DFT results

According to rev-vdW-DF2, the band of the antisymmetric Si-C stretch of CH3 bonded to Si (mixed with the rock of CH3 bonded to Si; 3 modes per cell) on α-cristobalite SiO2(101) with 2.4 OSiMe3 and 2.4 OH per nm² (1.6 nm² cell) (remark: not checked against measurements; one of several forms of this termination; less sure, as it couples to atoms that were held) has an IR band intensity per simulation cell (electric field along the surface normal) of 0.2 km/mol.